DFT results

## gaseous As(OH)3
PBE0-D3(BJ) results
minimum As-O distance from the central atom to a ligand: 1.769 Å
maximum As-O distance between the central atom and its ligands: 1.794 Å
IAO partial charge of the central As atom: 1.28 e
atoms-in-molecules (AIM) charge of the central As atom: 1.83 e

## gaseous AsO2F⁺, doublet, cation of: fluorodioxoarsenic
ωB97X-D3(BJ) results
shortest As–O bond length (central atom to ligand): 1.570 Å
longest center-to-ligand As–O distance: 1.718 Å
R_As–F: 1.649 Å
narrowest F–As–O angle: 102 degrees
maximum bond angle θ(F-As-O): 128 degrees
oxygen–arsenic–oxygen angle: 130 degrees